| formula | space group | functional | B/G | vl [km s⁻¹] | transverse acoustic velocity [km s⁻¹] | Debye-averaged speed of sound [km s⁻¹] | Debye temperature (ΘD) [K] | minimum phonon thermal conductivity [W/(m K)] |
|---|---|---|---|---|---|---|---|---|
| C8H16Br4S4Sn | Cmcm, orthorhombic | r2SCAN+rVV10 | 1.78 | 3.15 | 1.79 | 1.99 | 253 | 0.68 |